According to r²SCAN, an O atom (bonded to 2 In and 1 Zn; 3.35 Å from the defect) at an O vacancy (charge +2; the missing O was bonded to 1 In, 1 Ga and 2 Zn; nearest metals Zn at 2.2 Å, In at 2.5 Å, Ga at 2.7 Å, Zn at 3.0 Å and In at 3.5 Å) in melt-quenched amorphous InGaZnO4 (quench rate 3 K/ps) (remark: such values missed their lab check; a learned potential made the glass; includes a lasting rearrangement of the glass) has a ¹⁷O C_Q of 6.34 MHz and an asymmetry parameter η of the electric field gradient tensor of 0.24.